crystal & space group & system & functional & remark & κ$_L$ at 300 K with 1 × 10¹⁷ defects/cm³ [W m⁻¹ K⁻¹] & κ$_{lat}$(300 K) at a defect concentration of 1×10¹⁸ cm⁻³ [W m⁻¹ K⁻¹] & κ$_{ph}$ (T = 300 K, n$_{def}$ = 1 × 10¹⁹ cm⁻³) [W m⁻¹ K⁻¹] & κ$_{ph}$ (T = 300 K, N$_{def}$ = 1 × 10²⁰ cm⁻³) [W m⁻¹ K⁻¹] \\
\hline
3C-SiC & F-43m & K on C's site, charge +3, no free-carrier scattering & PBEsol (partly with r2SCAN force constants) + T-matrix and Boltzmann transport & the same calculation in r2SCAN missed its lab check on dopants that give free carriers; the defect's scattering is probably a little low; may not be converged in the phonon mesh; from a small supercell, whose images affect the defect strongly & 481 & 466 & 382 & 188 \\